Q: What does r²SCAN give for an O atom (bonded to 1 In and 3 Zn; 3.17 Å from the defect) at an O vacancy (charge +2; the missing O was bonded to 2 Ga and 1 Zn; nearest metals Ga at 2.3 Å, Zn at 2.4 Å, Ga at 2.4 Å, Ga at 3.1 Å and In at 3.5 Å) in InGaZnO4 (amorphous) (remark: not checked against measurements; a learned potential made the glass; without the cell's charged background, about 0.2 eV higher per unit of positive charge; with the core hole its sign may differ)?
A: The O 1s binding energy shift without final-state effects, relative to the O average in the defect-free film is 0.66 eV and the change in the atom's initial-state O 1s binding energy on introducing the defect is 0.33 eV.

Task: estimate the r²SCAN result for an O atom (bonded to 1 Ga and 3 Zn; 3.53 Å from the defect) at interstitial H (charge -1; as a hydroxyl; nearest metals Zn at 2.3 Å, In at 2.6 Å, Ga at 2.7 Å, In at 2.8 Å and Ga at 2.8 Å) in amorphous In-Ga-Zn oxide (In:Ga:Zn = 1:1:4) (remark: not checked against measurements; a learned potential made the glass; it may ionize in a larger cell; metals trap two of the electrons, and in HSE06 such forms are almost never as stable as charge +1; without the cell's charged background, about 0.2 eV higher per unit of positive charge; with the core hole its sign may differ).
Answer: O 1s binding energy shift without final-state effects, relative to the O average in the defect-free film -0.36 eV and change in the atom's initial-state O 1s binding energy on introducing the defect -0.13 eV